{"formula": "the aqueous cleavage of the In-P bond of In(OH)2(H2O)-PH2 (a cluster model of InP) by HF2⁻", "case": "3 further explicit waters, etchant at 1 mol/L, a path on which the metal first binds the new group", "xc": "ωB97M-V/SMD//B3LYP-D4", "remark": "this method missed its lab check; includes the metal's uptake of water; the metal may hold too few waters", "relative free energy of the product complex (PC) at 25 °C, with the sum of the isolated reactants set to zero [kJ/mol]": -6.1}
{"formula": "aqueous Ge-O scission with HCl as the etching species (Ge(OH)3-OSiH3 cluster for SiGe oxide)", "case": "3 further explicit waters, etchant at 1 mol/L, its parts already together, associative path", "xc": "ωB97M-V/SMD//B3LYP-D4", "remark": "this method missed its lab check", "relative free energy of the product complex (PC) at 25 °C, with the sum of the isolated reactants set to zero [kJ/mol]": 14.5}
{"formula": "aqueous In–As oxidation reaction between H2O2 and the In(OH)2(H2O)–AsH2 molecular cluster model of InAs", "case": "3 further explicit waters, etchant at 1 mol/L, multistep oxidation", "xc": "r²SCAN-D4/SMD//B3LYP-D4", "remark": "this method missed its lab check; includes the metal's uptake of water; the metal may hold too few waters", "relative free energy of the product complex (PC) at 25 °C, with the sum of the isolated reactants set to zero [kJ/mol]": -282.9}
{"formula": "cleavage of the Ge–H bond in the Ge(SiH3)(OH)2–H cluster model of SiGe by OH⁻ in aqueous solution", "case": "3 further explicit waters, etchant at 1 mol/L, associative path", "xc": "LC-ωPBE-D3(BJ)/SMD//B3LYP-D4", "remark": "this method missed its lab check", "relative free energy of the product complex (PC) at 25 °C, with the sum of the isolated reactants set to zero [kJ/mol]": -3.0}